{"compound": "O vacancy in a-InGaZnO4", "system": "168-atom sample no. 5", "method": "DFT (r2SCAN)", "remark": "a learned potential made the glass; not checked against measurements; the RPA puts such levels lower in energy; corrected for the glass's own relaxation", "energy of the conduction band minimum relative to the (+2/0) transition level, between each charge state's most favourable site [eV]": -0.35}